Simulation summary

| compound | case | functional | remark | log10(k_tot/s⁻¹) for one-step unimolecular decomposition at 100 °C | log10(k_tot/s⁻¹) for one-step unimolecular decomposition at 200 °C | log10(k_tot/s⁻¹) for one-step unimolecular decomposition at 300 °C | log10(k_tot/s⁻¹) for one-step unimolecular decomposition at 400 °C | temperature at which the overall one-step unimolecular dissociation rate reaches 0.01 s⁻¹ [°C] |
|---|---|---|---|---|---|---|---|---|
| gaseous Al(C2H5)3 | 10 Pa in 100 Pa of N2 | unimolecular rate theory on ωB97M(2)//PBE0-D3(BJ) | the same calculation in ωB97M-V missed its lab check on main-group rates | -6.0 | -2.0 | 0.6 | 2.4 | 200 |